Crystal	Symmetry	Case	Functional	Remark	Result	lab value
chalcopyrite zinc germanium phosphide	-	biaxially strained by -1.5% in the (110) plane	DFT-PBEsol	-	hole mass (harmonic mean over directions) 0.202 m_e; energy relative to the unstrained cell 5.212 meV/atom; mean in-plane stress, positive in tension -2.793 GPa	unstrained ZnGeP2 (I-42d): hole mass 0.5 m_e (260 to 430 K, transport)
Mg2Ta2O7	C2/m	-1.5% uniaxial strain along [100]	DFT (r2SCAN)	-	hole mass (harmonic mean over directions) 1.592 m_e; median energy of the optical transitions 9.245 eV; energy relative to the unstrained cell 1.591 meV/atom; uniaxial stress, positive in tension -2.399 GPa	-
LaLuV2O8	I-4m2	-0.8% biaxial strain in the (100) plane	DFT (r2SCAN)	doubtful	hole mass (harmonic mean over directions) 1.573 m_e	-
Ag1 Ga1 P2 S5 Se1	P1	-	r2SCAN+D3(BJ)	doubtful	hole mass (harmonic mean over directions) 1.077 m_e	-
silver tantalate	C2/m	under an applied pressure of 3 GPa	r2SCAN-L	doubtful	hole mass (harmonic mean over directions) 1.379 m_e	-
K2Sn2O5	C2/m	-	DFT (r2SCAN)	doubtful	hole mass (harmonic mean over directions) 4.602 m_e	-
S1 Se1 Zr1	P6₃mc	lattice fixed to that of SnSSe	rev-vdW-DF2	-	hole mass (harmonic mean over directions) 0.683 m_e; shear modulus (Hill average) 21.21 GPa; Young's modulus (Hill average) 52.65 GPa; elastic constant C11 109.4 GPa; elastic constant C12 21.28 GPa	-
CH7N7O4	Pc	+3.6% biaxial strain in the (001) plane	HSE06+D3(BJ)	doubtful	hole mass (harmonic mean over directions) 4.943 m_e	-
barium aluminum niobate	Fm3̄m	biaxially strained by -1% in the (111) plane	mBEEF	doubtful: the result may have an error that comes from the set-up or the analysis	hole mass (harmonic mean over directions) 1.309 m_e	-
ordered Hf₀.₇₅Zr₀.₂₅S₂	R3̄m	-	r2SCAN+D3(BJ)	-	hole mass (harmonic mean over directions) 0.774 m_e	-
tin monoxide	Cmce	-	r2SCAN+D3(BJ)	-	hole mass (harmonic mean over directions) 0.743 m_e	-
lithium niobate-type magnesium titanate	-	-	PBEsol+U	-	hole mass (harmonic mean over directions) 1.951 m_e	-
ordered Ga₀.₇₅Al₀.₂₅P₀.₂₅As₀.₇₅	P3m1	biaxially strained by +2% in the (101̄0) plane	DFT-PBEsol	-	hole mass (harmonic mean over directions) 0.124 m_e; energy relative to the unstrained cell 8.123 meV/atom; mean in-plane stress, positive in tension 2.970 GPa	-
Li1 S3 Ta1	Pnma	-	DFT (r2SCAN)	-	hole mass (harmonic mean over directions) 0.873 m_e	-
ordered In₀.₂Al₀.₈P₀.₈Sb₀.₂	R3m	biaxially strained by +2% in the (0001) plane	r2SCAN-L	-	hole mass (harmonic mean over directions) 0.308 m_e; energy relative to the unstrained cell 8.756 meV/atom; mean in-plane stress, positive in tension 3.028 GPa	-
CH3N3O2S	P-1	-	r2SCAN+D3(BJ)-ATM	doubtful	hole mass (harmonic mean over directions) 4.633 m_e	-
Al1 C1 O1 Y1	R3̄m	-	MS0	-	hole mass (harmonic mean over directions) 0.414 m_e	-
Nb1 O7 Sb3	C222₁	-	DFT-PBEsol	-	hole mass (harmonic mean over directions) 0.954 m_e	-
Be2 S3 Te2 Zn3	R3m	+3.6% [0001]/[11̄00] shear strain	r2SCAN+SOC	-	hole mass (harmonic mean over directions) 0.289 m_e	-
Ba2AgLiTe2F2	P-4m2	-	DFT-PBEsol	-	hole mass (harmonic mean over directions) 0.486 m_e; shear modulus (Hill average) 22.57 GPa; Young's modulus (Hill average) 57.94 GPa; elastic constant C11 86.23 GPa; elastic constant C12 24.79 GPa	-
KTaO3	Cmmm	-	DFT (LDA)	-	hole mass (harmonic mean over directions) 2.108 m_e	-
Br1 Cl2 Li2 Rb1	Immm	uniaxially strained by +1.6% along [010], zero transverse strain	TASK	doubtful	hole mass (harmonic mean over directions) 1.925 m_e	-
As4 B1 Cs6 Ga1	C2	-	r2SCAN+D3(BJ)	doubtful	hole mass (harmonic mean over directions) 2.071 m_e	-
Cd3 S2 Se4 Zn3	P3m1	-	N12	-	hole mass (harmonic mean over directions) 0.320 m_e	-
Sr9Te2SeC9	P-62m	on the lattice of Ca9Te2SeC9	SCAN+rVV10	-	hole mass (harmonic mean over directions) 0.467 m_e	-
As7 B6 Sc1	R3	-	GFN1-xTB (tight binding)	-	hole mass (harmonic mean over directions) 0.330 m_e; shear modulus (Hill average) 62.82 GPa; Young's modulus (Hill average) 165.1 GPa; elastic constant C11 222.1 GPa; elastic constant C12 85.32 GPa	-
C14H8N2Se3	Pca21	at 4 GPa	r2SCAN+D4	-	hole mass (harmonic mean over directions) 2.659 m_e	-
B2 magnesium oxide	-	under an applied pressure of 8 GPa	WC	-	hole mass (harmonic mean over directions) 1.106 m_e	-
ScOCl	C2/m	-	DFT (LDA)	-	hole mass (harmonic mean over directions) 1.279 m_e	-
O6 Pd1 Pt1 Se2	P1̄	-	rev-vdW-DF2	-	hole mass (harmonic mean over directions) 2.416 m_e	-
ordered In₀.₂Ga₀.₂Al₀.₆P	R3m	biaxially strained by +2.4% in the (0001) plane	DFT (r2SCAN)	-	hole mass (harmonic mean over directions) 0.346 m_e; energy relative to the unstrained cell 13.77 meV/atom; mean in-plane stress, positive in tension 4.167 GPa	-
NaNbO2	P-6m2	-	MGGAC	-	hole mass (harmonic mean over directions) 0.759 m_e	-